DFT results

Formula, Symmetry, System, Functional, Remark, Result, expt.
TlNiGaF6, P312, -, DD-RSH-CAM, -, computed widest gap in the density of states around E_F 8.075 eV; computed HOMO-LUMO gap 8.075 eV; largest local magnetic moment (spin contribution) 1.870 μB, -
Cd3Zn4Se7, R3, "Hg on the Cd site (Hg(Cd)), 1 in 6", DD-r²SCANH, -, computed widest gap in the density of states around E_F 2.144 eV; computed HOMO-LUMO gap 2.144 eV, -
SiO2, C2/m, "Pd on the Si site (Pd(Si)) (site 1 of 2), 1 in 12", LDA, -, computed widest gap in the density of states around E_F 2.884 eV; computed HOMO-LUMO gap 0.187 eV, undoped SiO2 (phase not stated): band gap = 9.0 eV (300 K)
Sn2As2Te5, P-3m1, -, HSE06, -, computed widest gap in the density of states around E_F 0.305 eV; computed HOMO-LUMO gap 0.305 eV, -
Zn2CdTe3, Cmc21, -, r²SCAN+rVV10, -, computed widest gap in the density of states around E_F 1.542 eV; computed HOMO-LUMO gap 1.542 eV, -
rhombohedral BiAlO3, R3c, "V substituting for Bi, 1 in 8", HSE06, doubtful, computed widest gap in the density of states around E_F 3.073 eV, -
BaHfP2O8, C2/m, "S on the O site (S(O)) (site 3 of 3), 1 in 32", r²SCANh, -, computed widest gap in the density of states around E_F 5.592 eV; computed HOMO-LUMO gap 5.592 eV, -
Ga2SeS, P-6m2, "Hg on the Ga site (Hg(Ga)) (site 2 of 4), 1 in 24", HSE12, -, computed widest gap in the density of states around E_F 1.458 eV; computed HOMO-LUMO gap 0.000 eV; largest local magnetic moment (spin contribution) 0.086 μB, -
Ge-III, -, "Ta substitutional (Ta(Ge)) (site 2 of 2), 4.17% Ta", HSE06, -, computed widest gap in the density of states around E_F 0.270 eV; computed HOMO-LUMO gap 0.000 eV, -
CaMgSc4O8, R3m, -, GW (G0W0 from r²SCAN), -, computed widest gap in the density of states around E_F 6.297 eV; computed HOMO-LUMO gap 6.297 eV, -
BaSr3O4, Pm-3m, "As substituting for O (next to 6 Sr), 1 in 16", r²SCAN+D4, -, computed widest gap in the density of states around E_F 2.452 eV; computed HOMO-LUMO gap 0.000 eV, -
BaSrBiSbO6, R3, -, LDA, -, computed widest gap in the density of states around E_F 2.058 eV; computed HOMO-LUMO gap 2.058 eV, -